First-principles data

Measurements on bulk GeO2 (rutile, P42/mnm) find a band gap of 4.68 eV. A (100)-oriented surface of rutile GeO2 (film 8.9 angstroms in thickness) was studied in HSE06@PBE, where its computed smallest valence-to-conduction band gap at the same k-point equals 3.873 eV.
A (0001) surface slab of Cu (thickness of about 10 Å, with substitution of the outermost Cu by Co) was studied in LDA, where its average DOS within approximately ±0.2 eV of the Fermi level equals 0.959 states/eV per atom, its spin polarization ratio near the Fermi energy equals -64.21 % and its maximum local spin moment equals 1.762 Bohr magnetons.
A (100)-oriented surface of Ge2Sb2Te5 (space group P-1) (film 10.2 angstroms in thickness) was studied in GGA-PBE, where its E_vac − E_CBM equals 4.3 eV.
Sb_Si (site 1 of 4) in TaSi4C5 (space group P3m1) (substitution level 1/16) was studied in r²SCAN, where its length of lattice vector a equals 3.146 Å, its unit-cell edge length c equals 13.23 Å, its average distance from the dopant site to its 4 nearest neighbors equals 2.077 Å and its per-atom volume change ΔV/V0 equals 2.128 %.
Within GGA-PBE, a (010)-oriented surface of GaAl2P2As (space group Imm2) (film 11.8 angstroms in thickness) is found to have a ⟨dNN⟩ of 2.380 Å, a geometric slab thickness excluding atomic radii of 10.29 Å and a minimum atomic pair distance r_min of 2.344 Å.
Within GGA-PBE, HfW5N6 (hafnium tungsten nitride) (space group P-31m) is found to have a length of lattice vector a of 4.990 Å, a unit-cell edge length c of 5.820 Å, a crystallographic density Dx of 15.63 g/cc, a ⟨dNN⟩ of 2.199 Å and a minimum atomic pair distance r_min of 2.187 Å.
Within GGA-PBEsol, N substituting for O (2-fold site) in PbCaTa2O6 (space group I-42m) (16.7% N) is found to have an average DOS within approximately ±0.4 eV of the Fermi level of 0.237 states/eV per atom.
A (11-20)-oriented surface of Al2PAs (space group P3m1) (film 5.9 angstroms in thickness) was studied in GGA-PBE, where its IP equals 5.6 eV.